DFT results

Task: estimate the r²SCAN result for tetragonal Au1 Cu1 Ga2 Y1 (P4/nmm).
Answer: plasma frequency 5.91 eV, rms Fermi velocity 7.43 ×10⁵ m/s, resistivity times mean free path 11.0 ×10⁻¹⁶ Ω m², lowest plasma frequency 5.38 eV, highest plasma frequency 6.16 eV and resistivity times mean free path along best axis 10.0 ×10⁻¹⁶ Ω m²

Task: estimate the r²SCAN result for tetragonal Cu3 Pt1 Sc4 (P4/mmm).
Answer: plasma frequency 4.80 eV, rms Fermi velocity 4.88 ×10⁵ m/s, resistivity times mean free path 10.8 ×10⁻¹⁶ Ω m², lowest plasma frequency 4.71 eV, highest plasma frequency 4.84 eV and resistivity times mean free path along best axis 10.6 ×10⁻¹⁶ Ω m²

Task: estimate the r²SCAN result for tetragonal Ni1 Pt1 Rh1 (I4mm).
Answer: plasma frequency 6.82 eV, rms Fermi velocity 5.02 ×10⁵ m/s, resistivity times mean free path 6.16 ×10⁻¹⁶ Ω m², lowest plasma frequency 5.70 eV, highest plasma frequency 7.32 eV and resistivity times mean free path along best axis 5.12 ×10⁻¹⁶ Ω m²

Q: What does r²SCAN give for monoclinic Ca3 Ga1 Sn3 (C2/m)?
A: The plasma frequency is 1.84 eV, the rms Fermi velocity is 3.07 ×10⁵ m/s, the resistivity times mean free path is 48.0 ×10⁻¹⁶ Ω m², the lowest plasma frequency is 1.53 eV, the highest plasma frequency is 2.02 eV and the resistivity times mean free path along best axis is 39.1 ×10⁻¹⁶ Ω m².

Q: What does r²SCAN give for Mg4RhPtGe2 (P-6m2)?
A: The plasma frequency is 4.57 eV, the rms Fermi velocity is 9.15 ×10⁵ m/s, the resistivity times mean free path is 21.9 ×10⁻¹⁶ Ω m², the lowest plasma frequency is 0.91 eV, the highest plasma frequency is 5.57 eV and the resistivity times mean free path along best axis is 14.9 ×10⁻¹⁶ Ω m².

Task: estimate the r²SCAN result for orthorhombic Cu1 Pt1 Rh1 Ti1 (Pmmm).
Answer: plasma frequency 2.93 eV, rms Fermi velocity 5.11 ×10⁵ m/s, resistivity times mean free path 32.1 ×10⁻¹⁶ Ω m², lowest plasma frequency 2.59 eV, highest plasma frequency 3.28 eV and resistivity times mean free path along best axis 27.1 ×10⁻¹⁶ Ω m²

Q: What does r²SCAN give for rhombohedral Al2 Au4 Cu1 Sc1 (R-3m)?
A: The plasma frequency is 5.78 eV, the rms Fermi velocity is 7.65 ×10⁵ m/s, the resistivity times mean free path is 11.6 ×10⁻¹⁶ Ω m², the lowest plasma frequency is 5.40 eV, the highest plasma frequency is 5.97 eV and the resistivity times mean free path along best axis is 11.0 ×10⁻¹⁶ Ω m².

Task: estimate the r²SCAN+rVV10 result for orthorhombic F1 Mg2 Sb5 Sr5 (Cmcm).
Answer: plasma frequency 0.46 eV, rms Fermi velocity 2.24 ×10⁵ m/s, resistivity times mean free path 595 ×10⁻¹⁶ Ω m², lowest plasma frequency 0.14 eV, highest plasma frequency 0.61 eV and resistivity times mean free path along best axis 373 ×10⁻¹⁶ Ω m²

Q: What does r²SCAN give for orthorhombic As2 Co1 Mn1 (Pmc2_1)?
A: The plasma frequency is 2.27 eV, the rms Fermi velocity is 2.37 ×10⁵ m/s, the resistivity times mean free path is 24.4 ×10⁻¹⁶ Ω m², the lowest plasma frequency is 1.54 eV, the highest plasma frequency is 3.15 eV and the resistivity times mean free path along best axis is 13.5 ×10⁻¹⁶ Ω m².

Q: What does r²SCAN+rVV10 give for orthorhombic Sb1 Te3 (Pmmm)?
A: The plasma frequency is 8.14 eV, the rms Fermi velocity is 12.0 ×10⁵ m/s, the resistivity times mean free path is 9.57 ×10⁻¹⁶ Ω m², the lowest plasma frequency is 6.51 eV, the highest plasma frequency is 9.63 eV and the resistivity times mean free path along best axis is 7.73 ×10⁻¹⁶ Ω m².

Q: What does r²SCAN+rVV10 give for Bi (Cmmm)?
A: The plasma frequency is 9.47 eV, the rms Fermi velocity is 15.6 ×10⁵ m/s, the resistivity times mean free path is 8.93 ×10⁻¹⁶ Ω m², the lowest plasma frequency is 5.85 eV, the highest plasma frequency is 11.05 eV and the resistivity times mean free path along best axis is 6.76 ×10⁻¹⁶ Ω m².

Q: What does r²SCAN give for tetragonal Bi1 Ge2 Y5 (I4/mcm)?
A: The plasma frequency is 1.78 eV, the rms Fermi velocity is 2.28 ×10⁵ m/s, the resistivity times mean free path is 38.9 ×10⁻¹⁶ Ω m², the lowest plasma frequency is 1.61 eV, the highest plasma frequency is 2.08 eV and the resistivity times mean free path along best axis is 30.3 ×10⁻¹⁶ Ω m².